r²SCAN+U predicts that Ba6Y2Fe4O15 in P2/c has a gap slope with pressure of -11.3 meV/GPa, a theoretical gap slope with log volume of 1.05 eV, a theoretical least direct gap slope with log volume of 1.05 eV, a log moment slope with log volume of 0.07 and a hydrostatic bulk modulus of 92.9 GPa.
r²SCAN+U predicts that Zn₂VWO₆ in P2₁/c, No. 14 has a gap slope with pressure of -5.1 meV/GPa, a theoretical gap slope with log volume of 1.04 eV, a theoretical least direct gap slope with log volume of -0.12 eV, a log moment slope with log volume of 0.30 and a hydrostatic bulk modulus of 204 GPa.
r²SCAN gives Ag₂CrF₈ in P1̄, No. 2 a gap slope with pressure of 19.6 meV/GPa, a theoretical gap slope with log volume of -1.18 eV, a theoretical least direct gap slope with log volume of -1.28 eV, a log moment slope with log volume of -0.36 and a hydrostatic bulk modulus of 60.1 GPa.
r²SCAN+rVV10 gives (H₃O)₂SiF₆·2H₂O in P2₁/c, No. 14 a gap slope with pressure of 69.0 meV/GPa, a theoretical gap slope with log volume of -1.17 eV, a theoretical least direct gap slope with log volume of -1.14 eV and a hydrostatic bulk modulus of 16.9 GPa.
r²SCAN gives CaCuMgF₆ in P3̄1c, No. 163 a gap slope with pressure of -7.6 meV/GPa, a theoretical gap slope with log volume of 0.60 eV, a theoretical least direct gap slope with log volume of 0.58 eV, a log moment slope with log volume of 0.00 and a hydrostatic bulk modulus of 79.3 GPa.
r²SCAN predicts that K₂HAsO₄·6H₂O in Cc, No. 9 has a gap slope with pressure of 137 meV/GPa, a theoretical gap slope with log volume of -3.36 eV, a theoretical least direct gap slope with log volume of -3.10 eV and a hydrostatic bulk modulus of 24.6 GPa.
r²SCAN predicts that potassium dibromotetranitroplatinate(IV) (K₂Pt(NO₂)₄Br₂) in P2₁/c, No. 14 has a gap slope with pressure of -25.5 meV/GPa, a theoretical gap slope with log volume of 0.47 eV, a theoretical least direct gap slope with log volume of -0.12 eV and a hydrostatic bulk modulus of 18.5 GPa.
r²SCAN predicts that Mg₂InCr₃S₈ in R3̄m, No. 166 has a gap slope with pressure of 6.5 meV/GPa, a theoretical gap slope with log volume of -0.54 eV, a log moment slope with log volume of 0.38 and a hydrostatic bulk modulus of 82.4 GPa.
r²SCAN+rVV10 gives C₉H₁₆O₅S in P2₁, No. 4 a gap slope with pressure of 73.4 meV/GPa, a theoretical gap slope with log volume of -1.07 eV, a theoretical least direct gap slope with log volume of -1.15 eV and a hydrostatic bulk modulus of 14.6 GPa.
r²SCAN+rVV10 gives C₃₆H₃₄N₂NiO₆ in P1̄, No. 2 a gap slope with pressure of -27.6 meV/GPa, a theoretical gap slope with log volume of 0.36 eV, a theoretical least direct gap slope with log volume of 0.89 eV and a hydrostatic bulk modulus of 13.0 GPa.
r²SCAN+rVV10 gives CdInSbTe in R3m, No. 160 a gap slope with pressure of 107 meV/GPa, a theoretical gap slope with log volume of -4.71 eV, a theoretical least direct gap slope with log volume of -4.71 eV and a hydrostatic bulk modulus of 44.1 GPa.
r²SCAN gives Bi6ZnO8(SO4)2 in C2 a gap slope with pressure of -13.8 meV/GPa, a theoretical gap slope with log volume of 0.71 eV, a theoretical least direct gap slope with log volume of 2.60 eV and a hydrostatic bulk modulus of 51.7 GPa.
r²SCAN predicts that GeB2S4 in Cccm has a gap slope with pressure of 17.6 meV/GPa, a theoretical gap slope with log volume of -0.97 eV and a hydrostatic bulk modulus of 55.0 GPa.
r²SCAN+U gives ZnCrO₃ in C2/c, No. 15 a gap slope with pressure of -8.1 meV/GPa, a theoretical gap slope with log volume of 1.43 eV, a theoretical least direct gap slope with log volume of 1.38 eV, a log moment slope with log volume of 0.51 and a hydrostatic bulk modulus of 175 GPa.
r²SCAN+rVV10 gives BiSbS₃ in Pnma, No. 62 a gap slope with pressure of -101 meV/GPa, a theoretical gap slope with log volume of 3.20 eV, a theoretical least direct gap slope with log volume of 3.61 eV and a hydrostatic bulk modulus of 31.6 GPa.
r²SCAN+rVV10 gives Ga₃Te₃I in Pnma, No. 62 a gap slope with pressure of -15.5 meV/GPa, a theoretical gap slope with log volume of 0.26 eV, a theoretical least direct gap slope with log volume of 0.16 eV and a hydrostatic bulk modulus of 17.1 GPa.
r²SCAN+rVV10 predicts that Li₃(NH₃)₁₂AsSe₄ in I4̄3m, No. 217 has a gap slope with pressure of 115 meV/GPa, a theoretical gap slope with log volume of -1.75 eV, a theoretical least direct gap slope with log volume of -1.71 eV and a hydrostatic bulk modulus of 15.3 GPa.
r²SCAN+U predicts that Sr₃Ni₂O₆ in R3̄c, No. 167 has a gap slope with pressure of 1.7 meV/GPa, a theoretical gap slope with log volume of -0.21 eV, a log moment slope with log volume of 0.10 and a hydrostatic bulk modulus of 128 GPa.
r²SCAN+U gives CrVMoO₇ in P1̄, No. 2 a gap slope with pressure of -26.6 meV/GPa, a theoretical gap slope with log volume of 2.10 eV, a theoretical least direct gap slope with log volume of 1.14 eV, a log moment slope with log volume of 0.14 and a hydrostatic bulk modulus of 79.1 GPa.
r²SCAN predicts that LaAlH6 in R-3m has a gap slope with pressure of 29.3 meV/GPa, a theoretical gap slope with log volume of -1.97 eV, a theoretical least direct gap slope with log volume of -0.87 eV and a hydrostatic bulk modulus of 67.3 GPa.
r²SCAN+U predicts that Sr₂TaMoO₆ in Fm3̄m, No. 225 has a gap slope with pressure of -30.3 meV/GPa, a theoretical gap slope with log volume of 5.31 eV, a theoretical least direct gap slope with log volume of 4.30 eV, a log moment slope with log volume of 0.30 and a hydrostatic bulk modulus of 175 GPa.
r²SCAN gives BaGaAsO in P6₃mc, No. 186 a gap slope with pressure of 67.0 meV/GPa, a theoretical gap slope with log volume of -3.89 eV, a theoretical least direct gap slope with log volume of -3.89 eV and a hydrostatic bulk modulus of 58.0 GPa.
r²SCAN+U gives MnSc₂TiO₆ in R3, No. 146 a gap slope with pressure of -24.0 meV/GPa, a theoretical gap slope with log volume of 4.21 eV, a theoretical least direct gap slope with log volume of 4.24 eV, a log moment slope with log volume of 0.08 and a hydrostatic bulk modulus of 175 GPa.
r²SCAN+rVV10 gives YAgSn₂Se₄ in P2/m, No. 10 a gap slope with pressure of -23.7 meV/GPa, a theoretical gap slope with log volume of 1.46 eV and a hydrostatic bulk modulus of 61.7 GPa.
r²SCAN gives Ba3ScRhO6 in R-3c a gap slope with pressure of 15.7 meV/GPa, a theoretical gap slope with log volume of -1.80 eV, a theoretical least direct gap slope with log volume of -1.99 eV and a hydrostatic bulk modulus of 115 GPa.
r²SCAN gives Al2CS in I-42d a gap slope with pressure of -9.2 meV/GPa, a theoretical gap slope with log volume of 1.12 eV, a theoretical least direct gap slope with log volume of 1.12 eV and a hydrostatic bulk modulus of 121 GPa.
r²SCAN predicts that Ba2SrTi3O9 in Cmm2 has a gap slope with pressure of 6.0 meV/GPa, a theoretical gap slope with log volume of -0.77 eV and a hydrostatic bulk modulus of 127 GPa.
r²SCAN predicts that Rb₃MgH₅ in I4/mcm, No. 140 has a gap slope with pressure of -48.7 meV/GPa, a theoretical gap slope with log volume of 0.68 eV, a theoretical least direct gap slope with log volume of 1.16 eV and a hydrostatic bulk modulus of 14.0 GPa.
r²SCAN+rVV10 gives C₆H₄Cu₂N₄S₂ in P2₁/c, No. 14 a gap slope with pressure of 5.9 meV/GPa, a theoretical gap slope with log volume of -0.11 eV, a theoretical least direct gap slope with log volume of -0.09 eV and a hydrostatic bulk modulus of 18.4 GPa.
r²SCAN+rVV10 gives diphosphorus triselenide (P₂Se₃) in P2₁/c, No. 14 a gap slope with pressure of -201 meV/GPa, a theoretical gap slope with log volume of 2.85 eV, a theoretical least direct gap slope with log volume of 1.28 eV and a hydrostatic bulk modulus of 14.2 GPa.
r²SCAN predicts that catamarcaite Cu₆GeWS₈ has a gap slope with pressure of 37.4 meV/GPa, a theoretical gap slope with log volume of -2.48 eV and a hydrostatic bulk modulus of 66.3 GPa.
r²SCAN+rVV10 gives RbAu₃S₂ in P3̄m1, No. 164 a gap slope with pressure of -169 meV/GPa, a theoretical gap slope with log volume of 3.31 eV, a theoretical least direct gap slope with log volume of 4.21 eV and a hydrostatic bulk modulus of 19.7 GPa.